First-principles data

Crystal & Symmetry & Functional & Remark & Magnetic moment [μB/atom] \\
\hline
BaMg3In & #107 & DFT (r2SCAN) & - & 0.00 \\
NaGa2Al2 & #129 & DFT (r2SCAN) & - & 0.00 \\
LaAlSi & #109 & DFT (r2SCAN) & - & 0.00 \\
Ti3Nb2Si3C & #193 & DFT (r2SCAN) & - & 0.00 \\
CsZn2InTe4 & #40 & DFT (r2SCAN) & - & 0.00 \\
SrTe2Br & #63 & r2SCAN+rVV10 & - & 0.00 \\
In3Sn4P3Se4 & #1 & DFT (r2SCAN) & - & 0.00 \\
Ca3ErGa2 & #11 & DFT (r2SCAN) & 4f moments left out & 0.00 \\
PbF2 & #190 & DFT (r2SCAN) & - & 0.00 \\
YThH6 & #200 & DFT (r2SCAN) & - & 0.00 \\
KCeNi2As2 & P-3m1 & DFT (PBE) & - & 0.00 \\
Sb2TeSe2 & Pm & rev-vdW-DF2 & - & 0.00 \\
TiIrGa & #194 & r2SCAN+rVV10 & - & 0.00 \\
SrYB4 & #191 & DFT (r2SCAN) & - & 0.00 \\
NaTl2AlF6 & #225 & r2SCAN+rVV10 & - & 0.00 \\
La4P3Se & #221 & r2SCAN+rVV10 & - & 0.00 \\